We ran rev-vdW-DF2 on rhombohedral NaCu$_4$Sb$_2$ in R-3m, rhombohedral and found that its mean atomic volume is 19.0 Å³/atom.
When monoclinic In$_3$Se$_2$S$_2$ in C2/m, monoclinic is calculated with r2SCAN, the rms Fermi velocity is 7.94 10⁵ m/s, the a-axis plasma energy ħω_p is 1.75 eV, the ħω_p,b is 4.03 eV and the intraband plasma frequency for c-axis polarisation is 4.01 eV.
When monoclinic Pd$_5$Te$_2$ in C2/m, monoclinic is calculated with r2SCAN, the net magnetization is 0.00 Bohr magnetons per atom.
When the (01-15) surface of Nb5Al2C3 in R-3m is calculated with r²SCAN+rVV10, the surface energy σ is 2.61 J m-2.
We ran r2SCAN on CeCo9Ge4 in I4/mcm (remark: the magnetic order is undecided) and found that its maximum local moment m$_{max}$ is 1.85 μ_B, its magnetic polarization J is 0.88 T, its magnitude of the spin polarization at the Fermi level is 3 % and its energy change from FM to the most stable non-FM ordering is 5 meV per magnetic atom.
We ran r²SCANh on cubic ZrSb$_{12}$O$_{20}$ in I23, cubic and found that its electronic dielectric constant is 5.47, its min. optical phonon freq. (Γ point) is -83 cm^-1 and its ω$_{max}$(Γ) with LO–TO splitting is 697 cm^-1.
We ran r²SCAN+rVV10 on the (211) surface of cubic BAs in F-43m (remark: may be polar) and found that its surface energy σ is 2.12 J m-2.
When the tetragonal AgGa$_2$AsSe$_2$(001) surface in I-4m2, tetragonal is calculated with r²SCAN+rVV10 (remark: may be polar), the surface energy σ is 1.13 J m-2.